Simulation summary

When the Cd(OH)(H2O)2-TeH + Br2 reaction in water (Cd–Te bond oxidation, cluster model of CdTe) (with 3 more explicit water molecules and 1 mol dm⁻³ etchant, oxidation in more than one step, not the most favourable route found) is calculated with r2SCAN-D4/SMD//B3LYP-D4 (remark: this method missed its lab check; rough, as a constrained structure stands in for a saddle; the vibrations don't confirm a saddle; the metal has fewer neighbors than in many solids, so may react far more easily than its film; the metal may hold too few waters; ωB97M-V's barriers on metals are below measured ones), the maximum Gibbs energy rise from the reactants or any minimum to a later transition state at 25 °C is 14.9 kJ/mol.
When Si-Cl hydrolysis of Si(SiH3)3-Cl by H2O (halogen-etched Si cluster model, aqueous) (direct reaction in pure water with 6 more waters included explicitly, no intermediate adduct) is calculated with PBE0-D3(BJ)/SMD//B3LYP-D4 (remark: this method missed its lab check), the maximum Gibbs energy rise from the reactants or any minimum to a later transition state at 25 °C is 34.5 kJ/mol and the log10 of the pseudo-first-order Eyring rate constant per bond in s⁻¹ at 25 °C in pure water is 6.7.
When Si-Si bond cleavage in SiF3-SiH2F (a cluster model of silicon) by OH⁻ in aqueous solution (extra explicit waters: 3, etchant: 1 M, mechanism: associative, path: alternative to the lowest found) is calculated with LC-ωPBE-D3(BJ)/SMD//B3LYP-D4 (remark: this method missed its lab check; rough, as a constrained structure stands in for a saddle), the maximum Gibbs energy rise from the reactants or any minimum to a later transition state at 25 °C is 98.3 kJ/mol.
We ran r2SCAN-D4/SMD//B3LYP-D4 on the aqueous oxidation of the Si-Si bond of Si(OH)3-SiH2OH (a cluster model of silicon) by H2O2 (3 further explicit waters, etchant at 1 mol/L, an alternative to the lowest path found, multistep oxidation) (remark: this method missed its lab check) and found that its maximum Gibbs energy rise from the reactants or any minimum to a later transition state at 25 °C is 57.9 kJ/mol.